First-principles data

Calculations on an O atom (bonded to 1 In and 3 Zn; 3.87 Å from the defect) at interstitial H (charge -1; as H on metal; nearest metals Zn at 1.6 Å, Zn at 1.8 Å, Zn at 2.2 Å, Zn at 3.3 Å and Zn at 3.3 Å) in amorphous ternary oxide containing indium and zinc in a mole ratio of 1 to 5 with LAK on r2SCAN geometries (remark: such values missed their lab check; a learned potential made the glass; usually not the lowest form at this charge; includes a lasting rearrangement of the glass) yield a quadrupole coupling C_Q of ¹⁷O of -1.80 MHz.

Calculations on the carbon-depositing step CCC* → C2* + C* on mixed aluminum/ruthenium-terminated RuAl(110) with rev-vdW-DF2 (remark: this method missed its lab check) yield an activation barrier from the adsorbed reactant of 1.00 eV.